DFT results

compound  symmetry  case  method  remark  static εr
Ba2SrS3  P-3m1, no. 164  -  DFT-PBEsol  -  13.6
SrCdO2  Pnma, no. 62  -  DFT-PBEsol  doubtful  16.4
HfTiSn2C4  P3m1, no. 156  biaxial ε∥ = -1%, (11-20) plane  DFT-PBEsol  doubtful  18.6
Li2HgBr4  I-42m, no. 121  -  DFT-PBEsol  -  6.6
Cs2CdCl2Br2  I4/mmm  -  r2SCAN+D3(BJ)  -  6.7
AgGaBr4  C2, no. 5  -  DFT-r2SCAN  -  5.4
B2PAs  I-42d  -1.5% uniaxial strain along [110]  DFT-r2SCAN  -  9.2
NaAlPH  P63mc  -  DFT-r2SCAN  -  9.3
Ba2Ta2O7  C2/m  -  DFT-PBEsol  -  10.6
Ba6TiO8  Fm-3m, no. 225  -  DFT-PBEsol  -  68.4
SbNbO4  P21/c, no. 14  -  DFT-r2SCAN  -  29.5
BaSrI2Cl2  R3m, no. 160  -  r2SCAN+D3(BJ)-ATM  -  9.9